At the ωB97X-D3(BJ) level, the gas-phase addition Ta((CH3)3CN)(N(CH3)2)3 + SiH4 → Ta((CH3)3CNH)(N(CH3)2)3(SiH3) shows a ΔS of reaction at 1 bar and 298 K of -151.5 J/(mol K) and a vibrational zero-point term in ΔrH of 16.7 kJ mol⁻¹.
At the r²SCAN with a full core hole level, an O atom (neighbours Ga at 1.86 Å (which has 5 O), Ga at 1.87 Å (4 O), Ga at 1.94 Å (4 O)) in non-crystalline Ga-Zn oxide of metal composition Ga:Zn = 2:1 (defect-free, quenched sample 3, 1 eV broadening, energy scale calibrated to ZnO's measured peak) (remark: not checked against measurements; a learned potential made the glass) shows an O K-edge XANES peak height (absolute cross section, peak 1 of 3) of 1.20 Mb, an absolute height of the 2nd of 3 peaks in the oxygen K-edge absorption spectrum of 1.00 Mb and a σ_peak (O K-edge XAS, peak 3 of 3) of 0.46 Mb.
According to DFT (r2SCAN), a complex of a substitutional carbon impurity at the phosphorus site and a substitutional carbon impurity at the phosphorus site in indium phosphide (in its lowest form at each charge) (remark: the pair may not be bound) has an Ω_rel for q = -2 with EF at the valence-band maximum of -43.1 Å³, a relaxation volume in charge state -2 with the Fermi level at the conduction band minimum of -70.5 Å³, a biaxial strain coefficient of the defect formation energy ((001) plane, tensile positive), lowest value over all orientations, charge state -2, Fermi energy at the valence-band edge of 162 meV/%, a max. slope of formation energy vs. (001) biaxial tensile strain across orientational variants of the defect, q = -2, EF = VBM of 177 meV/%, a dE_f/dε for uniaxial stress ∥ [110] (ε > 0 in tension, q = -2, EF = E_VBM, min. over orientations) of 80 meV/% and a maximum strain derivative of the defect formation energy over orientations, uniaxial tension along [110], charge state -2, Fermi level at the VBM of 96 meV/%.
At the DFT (r2SCAN) level, argon at an interstitial site in hafnium nitride (Fm-3m) (most stable site, Ar takes a site of N and pushes that atom out, Ar next to 4 N and 6 Hf, host N displaced off the lattice sites) shows a smallest ħω of the three localized Ar modes in a rigid host lattice of 43 meV, an intermediate ħω of the three localized Ar modes in a rigid host lattice of 43 meV and a highest Ar vibrational frequency ħω in the rigid-lattice approximation of 44 meV.
At the RPBE//rev-vdW-DF2 level, Rh(acac)(CO)2 adsorbed on Rh(111) precovered with 7.6 CO per nm² (1.57 nm² cell, acac: acetylacetonate) (remark: the same calculation in rev-vdW-DF2 missed its lab check on clean surfaces) shows an adsorption energy E_ads (negative = bound) of 0.20 eV and a shift in adsorption energy vs. the clean surface (positive if weaker) of 0.87 eV.
At the r²SCAN molecular dynamics level, the recoil ejection of Zn from the surface of bare zinc-blende ZnS(110) (kick along the outward normal to the Zn atom, which has 3 Zn-S bonds to the surface and lies 0.56 Å below the highest atom, 1.22 nm² cell at 0 K, one trajectory after a recoil of 7.413 eV) shows an elevation of Zn relative to its starting height at an elapsed time of 125.52 fs of 3.52 Å and an elevation of Zn relative to its starting height at an elapsed time of 180.72 fs of 4.03 Å.
According to r²SCAN ΔSCF, a complex of a substitutional aluminum impurity at the silicon site and a substitutional sulfur impurity at the oxygen site in alpha-quartz silica (charge +3, atom: S with 2 O at 1.60 to 1.78 Å, part of the defect) (remark: such values missed their lab check, which had only other elements; less sure, as charge may have moved towards the hole) has a S 2p XPS chemical shift vs. S on the O site (q = 0) of 6.60 eV and a final-state screening term in ΔEB(S 2p) relative to S_O(q = 0) of -0.09 eV.
At the DFT (r2SCAN) level, a Si vacancy with 3 extra H atoms near the SiO2/strained-Si0.75Ge0.25(001) interface, strained to Si (3.5 Å into the Si0.75Ge0.25 from interface 1) (remark: one site in one model; a nearby site is lower; a lower state of another sort isn't counted; not checked against measurements) shows a binding energy (positive if bound) relative to 3 separate atoms of interstitial H 8.3 Å into the Si0.75Ge0.25 (Fermi level at the CBM of Si0.75Ge0.25) of 5.63 eV.
According to r²SCAN-D4/SMD//B3LYP-D4 with no outer waters, the aqueous equilibrium [WO2(OH)2(H2O)2] + C2H4O2 ⇌ [WO2(C2H3O2)(OH)(H2O)2] + H2O (ligand, in any protonation state: acetate) (remark: not checked against measurements, and ωB97M-V/SMD's mean absolute error on binding constants is 9.3 log units) has a logarithmic equilibrium constant log K at 25 °C of -0.5.
At the optB86b-vdW on r²SCAN geometries level, Fe migration by the vacancy mechanism in RuSi (Pm-3m) (on Si's site, paired with a vacancy of Si, rich limits set by the pure elements or spontaneous vacancies, ignoring other compounds) (remark: the same calculation in r2SCAN missed its lab check; diffusion in real samples may be far faster) shows an Ea for diffusion, equilibrium cv, Ru-rich of 2.92 eV and an Ea for diffusion, equilibrium cv, Si-rich of 3.52 eV.
At the DFT (PBEsol) level, the band of the bend of OH bonded to Mo and Zn (mixed with the Mo-O stretch of OH bonded to Mo and Zn; the lower in wavenumber of 2 such; one mode per cell) at the reacting site after the step O-H* + MoO2Cl2 → O-MoO2Cl* + HCl on hydroxylated wurtzite ZnO(0001) surface at a bridging OH coverage of 5.6 nm⁻² (1.1 nm² cell) (remark: not checked against measurements; the slab has an unscreened polarization field; the product may have lower forms) shows an IIR per cell (E ⊥ surface) of 20 km/mol.
According to PBEsol ΔSCF on r²SCAN+rVV10 geometries, an O atom (bonded to C; accepting an H bond from O) of intact adsorbed CoCp(CO)2 on hydroxylated monoclinic ZrO2(-111), with 4.5 bridging OH per nm² (coverage 0.75 per nm²) (remark: its lab check passed, but had no case like this) has an EB(O 1s) (adsorbate-free surface E_vac = 0, calibrated to one experimental line) of 538.63 eV and an oxygen 1s core-electron binding energy shift (ΔCEBE) from the same level in the substrate of 3.80 eV.
At the r²SCAN+rVV10 level, wurtzite Al0.67Sc0.33N co-doped with Zn (2.08% of cation sites) and Hf (2.08% of cation sites) (stress-free, one quasi-random Al30Sc16HfZnN48 cell, lowest unconstrained path found for polarization reversal in 48 formula units) (remark: not checked against measurements; its saddle is one of uniform reversal) shows a transition-state energy for polarization switching, relative to the initial polar state of 67.2 meV per formula unit.
According to HISS, a Ge vacancy near the SiO2/Si0.5Ge0.5(001) interface (Si0.5Ge0.5 strained to Si) (4.9 Å into the Si0.5Ge0.5 from interface 2, at a site bonded to 2 Ge + 2 Si) (remark: one site in one model; a nearby site is lower; a lower state of another sort isn't counted; the defect moves or rebonds away from this site; not converged with the cell's size; the same calculation in HSE06 missed its lab check) has a defect effective U parameter centered on charge state -1 of 0.26 eV and a defect effective U parameter centered on charge state -2 of 1.11 eV.
According to HSE06 on r²SCAN geometries, an O atom (bonded to 4 Zn; 3.19 Å from the defect) at an O vacancy (charge +2; the missing O was bonded to 4 Zn; nearest metals Zn at 2.2 Å, Zn at 2.2 Å, Zn at 2.3 Å, Zn at 2.6 Å and In at 2.9 Å) in amorphous In-Zn oxide (In:Zn = 1:5) (remark: such values missed their lab check; a learned potential made the glass) has a ¹⁷O quadrupole coupling C_Q (eQV_zz/h) of 4.78 MHz.
According to DFT (r2SCAN), C-site S at the C-core Frank partial dislocation of vacancy character in silicon carbide (P6_3mc) (4H polytype, Burgers vector 1/4[0001], line along ⟨11-20⟩, fault plane (0001), lowest core structure found, one defect per 12.3 Å of line) has a shortest interatomic distance from S in the bulk crystal (charge state +2) of 2.18 Å and a Lowdin charge of S, bulk defect in charge state +2 of 0.00 e.
At the HSE06 ΔSCF on r²SCAN+rVV10 geometries level, a surface As atom (bonded to 2 Ga and In, and to F of the adsorbate; 0.6 Å below the adsorbate-free surface's top heavy atom) beside reacted XeF2 (split into Xe (with no bond to the surface), F (on Ga) and F (on As)) on pristine In0.5Ga0.5As(110) (coverage 0.69 per nm²) (remark: its lab check passed, but had no case like this; the alloy is an ordered stand-in; its calibration, in a metal, may not carry over; other products may be lower) shows an EB(As 3d5/2) (adsorbate-free surface E_vac = 0, calibrated to one experimental line) of 46.99 eV.
According to RPBE//rev-vdW-DF2, the surface reaction CH2CHCHO(ads) + O(ads) → CH2CHCO(ads) + OH(ads) on Ni(111) (remark: not checked against measurements) has a reaction energy for separately adsorbed reactants and products of 0.24 eV.
According to LAK on r²SCAN geometries, an O atom (bonded to 2 Ga and 1 Zn; 2.69 Å from the defect) at an O vacancy holding one H (charge -1; as H on metal; the missing O was bonded to 1 In, 1 Ga and 1 Zn; nearest metals Ga at 1.6 Å, In at 1.9 Å, Zn at 1.9 Å, Ga at 3.2 Å and In at 3.5 Å) in a-InGaZnO4 model prepared by cooling at 3 K/ps (remark: such values missed their lab check; a learned potential made the glass; metals trap two of the electrons, and in HSE06 such forms are almost never as stable as charge +1; includes a lasting rearrangement of the glass) has a ¹⁷O quadrupole coupling C_Q (eQV_zz/h) of 5.48 MHz.
At the r²SCAN with semicore states level, a Ga atom (bonded to 5 O at 1.86 to 2.00 Å) in non-crystalline In-Ga oxide of metal composition In:Ga = 3:1 (defect-free, quenched sample 6) (remark: such values missed their lab check; a learned potential made the glass; the sign means little, as η is near 1) shows a ⁷¹Ga quadrupole coupling C_Q (eQV_zz/h) of 22.8 MHz.
At the optB88-vdW//rev-vdW-DF2 level, the surface reaction SiClCH3(a) → CH3(a) + SiCl(a) on NiSi(010) terminated by both Ni and Si atoms (cell with b < a < c) (remark: the same calculation in rev-vdW-DF2 missed its lab check) shows an activation barrier relative to the adsorbed reactant of 0.83 eV.
At the DFT (PBEsol) level, F diffusion along the Σ = 5 symmetrical [001] tilt boundary on the (310) plane in body-centred cubic W (remark: the same calculation in r2SCAN missed its lab check) shows a [001] diffusion activation energy, migration plus any defect formation of 0.61 eV, a [1-30] diffusion activation energy, migration plus any defect formation of 1.39 eV, a change in diffusion activation energy from bulk to boundary (direction of lowest activation energy) of -0.43 eV and a segregation-corrected activation energy difference, Qgb + E_seg − Q_bulk (easiest direction) of -3.20 eV.
According to binary-encounter-Bethe (BEB) theory on G0W0 levels//ωB97X-D3(BJ), gaseous RuMeF2 (name: difluoro(methyl)ruthenium) (remark: not checked against measurements) has a total electron impact ionisation cross-section at 10 eV of 0.0100 Å², a total electron impact ionisation cross-section at 12 eV of 0.262 Å², a total electron impact ionisation cross-section at 15 eV of 1.09 Å², a total electron impact ionisation cross-section at 20 eV of 3.40 Å², a total electron impact ionisation cross-section at 30 eV of 6.78 Å² and a total electron impact ionisation cross-section at 50 eV of 9.83 Å².
According to DD-PBE0 on HSE06 geometries, a substitutional aluminum impurity at the yttrium site in cubic yttrium oxide (Ia-3) (charge -1, spin 1/2, on the Y site with 6 O at a mean 2.28 Å, about C1 symmetry, nucleus: Al with 4 O at 1.85 to 1.89 Å, part of the defect, 3.64 Å from the atom with the most spin) (remark: the isotropic part lacks core polarization) has an isotropic ²⁷Al HFCC of 18.5 MHz and an axial part b of the aluminum-27 hyperfine interaction (A∥ = A_iso + 2b) of 0.53 MHz.
At the HSE06 on r²SCAN geometries level, an O atom (bonded to 4 In; 2.91 Å from the defect) at an O vacancy with one H 2.1 Å away (charge -1; as H on metal; the missing O was bonded to 3 In; the metals nearest to the vacant site are In at 1.6 Å, In at 1.8 Å, In at 2.1 Å, In at 3.6 Å and In at 3.8 Å) in amorphous-phase In2O3 (remark: such values missed their lab check; a learned potential made the glass; it may ionize in a larger cell; metals trap two of the electrons, and in HSE06 such forms are almost never as stable as charge +1) shows a ¹⁷O quadrupole coupling C_Q (eQV_zz/h) of 2.63 MHz.
According to DFT (r2SCAN), a free-standing 0.36 nm thick (110) film of Al2Sc (Fd-3m) (3 atomic layers, both faces Al-terminated, 300 K, current along [1-10]) (remark: not checked against measurements; magnetic here, unlike the bulk, perhaps spuriously) has a ballistic conductance per width G/W at -0.2 eV relative to the Fermi level of 4.91 G₀/nm, a ballistic conductance per width G/W at -0.1 eV relative to the Fermi level of 3.90 G₀/nm, a ballistic conductance per width G/W at +0.1 eV relative to the Fermi level of 2.33 G₀/nm and a ballistic conductance per width G/W at +0.2 eV relative to the Fermi level of 1.89 G₀/nm.
At the r²SCAN+rVV10//rev-vdW-DF2 level, the reaction CC(O)O* → CO2* + C* on Ir(100) (remark: not checked against measurements) shows a reaction energy for separately adsorbed reactants and products of -0.72 eV.
According to hybrid DFT (HSE06), an O vacancy with added NH near the interface of amorphous SiO2 on amorphous InGaZnO4 (model 2) (2.3 Å into the amorphous InGaZnO4 from interface 1) (remark: one site in one model; the passivant doesn't stay bonded at the defect; the defect moves or rebonds away from this site) has a total spin moment in charge state +6 of 0.00 Bohr magnetons.
At the HSE06 ΔSCF on r²SCAN geometries level, a complex of a substitutional aluminum impurity at the magnesium site and a vacant magnesium site in magnesium oxide (charge -1, atom: O with 1 Al at 1.90 Å and 4 Mg at 2.00 to 2.20 Å, 1.9 Å from the defect) (remark: such values missed their lab check) shows an O 1s binding energy shift with respect to the pristine bulk of -0.55 eV.
At the HSE06 on r²SCAN+rVV10 geometries level, KTaO3 perovskite ((111) film at +2% biaxial strain, space group Cm) (remark: not checked against measurements) shows a calculated energy band gap of 3.55 eV.
At the r²SCAN+rVV10 level, the reaction BH2* → BH* + H* (decomposition of an adsorbed fragment; the group's H moves to a surface Si atom that is three or more bonds from its site, and its B atom bonds to a surface Si atom that is two bonds from its site) at two neighbouring rebonded atoms at a step's foot (Si-BH2 and Si-H) on otherwise clean Si(001)-2×1 with rebonded SB steps (4.73 nm² cell) (remark: this method missed its lab check on barriers; a bare dimer is flat rather than buckled in some state; a spin crossing wasn't calculated; its electronic state is in doubt; the steps were kept buckled, though a level form with spins is lower in some methods; the surface rearranged as it relaxed) shows an activation energy of 1.74 eV and a barrier for the reverse reaction of 2.61 eV.
According to PBEsol (partly with r²SCAN force constants) + T-matrix and Boltzmann transport, a substitutional iron impurity at the gallium site in corundum-type gallium oxide (charge +2, 3 unpaired electrons, no free-carrier scattering, 1e20 defects/cm³, averaged over directions) (remark: the same calculation in r2SCAN missed its lab check on dopants that give free carriers; the defect's scattering is probably a little low; leaves out scattering by the defect's spin or reorientation) has a phonon thermal conductivity at 200 K of 22.2 W/mK, a phonon thermal conductivity at 400 K of 10.1 W/mK and a phonon thermal conductivity at 600 K of 6.76 W/mK.